MgCdTe₂ (space group P-4m2) by Boltzmann equation in r2SCAN+rVV10 → off-diagonal fraction κ_OD/κ_L at 300 K (BTE, r2SCAN) 0.90 %, ratio of maximum to minimum directional lattice thermal conductivity at 300 K from the Boltzmann transport equation with the r2SCAN functional 1.14, lowest directional κ_L at 300 K (r2SCAN, phonon BTE) 4.85 W/(m K), r2SCAN+vdW average phonon linewidth-to-frequency ratio at 300 K 1.3 %, κ_l,avg (300 K, phonon BTE, r2SCAN) 5.29 W/(m K)
MnCo7 (space group Fm-3m) by DFT-PBEsol → average phonon-limited current spin polarization 37 %, largest phonon-limited transport spin polarisation along any direction 37 %, magnitude of the mean phonon-limited current spin polarization 37 %, phonon-limited electrical resistivity at 300 K in the lowest-resistivity direction 22.88 μΩ cm
Ti3Al2 (space group R-3m), (01-18) surface by DFT-r2SCAN → surface formation energy 2.01 J m-2
LaHfSbO₆ (space group P312) by DFT-r2SCAN → crystallographic density D_x 6.84 g/cm3, energy above the convex hull of competing phases 37 meV atom⁻¹, energy of cohesion 6.27 eV per atom
Sc3Ga5O12 (space group Pm) by DFT-r2SCAN → volume 11.5 Å^3/atom
Nb₃Cl₇ (space group Cmce) by HSE06, with r2SCAN's spin-orbit correction → calculated bandgap of the photodiode absorber 1.40 eV
ZnCN₂ (space group I-42d) by strained cells' levels (r2SCAN, without spin-orbit coupling) → hole deformation potential 1.1 eV
Y₂Bi₂O (space group C2/m) by DFT-r2SCAN → intermediate principal plasma energy normalized to the largest 0.90, planar-surface α_s 58 %, visible light transmission (VLT) at 200 nm film thickness 0.00 %, Q_LSP (−ε′/ε″) at 555 nm 0.00, 555 nm reflectivity 41 %, polarization-dependent reflectance difference (555 nm) 21 points
Ta₃W₂ (space group I4/mmm), (105) surface plane by r2SCAN+rVV10 → surface formation energy 3.30 J m-2
rock-salt CaO by DFT-r2SCAN → incompressibility 117 GPa; vs measured: bulk modulus 117 GPa (rock salt, 298 K, adiabatic, pulse ultrasonics)
NbMo5 (space group Cmmm) by rev-vdW-DF2 → magnetic moment 0.00 Bohr magnetons per atom
CaNiIn₄ (space group Cmcm) by DFT-PBEsol → incompressibility 63 GPa
Ta₃Mo₅ (space group Immm) by DFT-r2SCAN → crystallographic density D_x 12.91 g/cm3, energy above the convex hull of competing phases 3 meV atom⁻¹, total density of states (TDOS) at E_F 0.43 per eV per atom
Ba₈Rh₂H (space group C2/m) by r2SCAN+rVV10 → incompressibility 11 GPa
CaHf3N4 (space group P63/mmc) by DFT-r2SCAN → formation energy -1.88 eV per atom
chalcopyrite CdSnAs2 (space group I-42d) by HSE06 with spin-orbit coupling where it matters, averaged at 300 K, over all directions → avg. m_h* at the HSE06 level 0.35 m_0; vs measured: hole mass 0.027 m_e (density-of-states, second valence band, transport)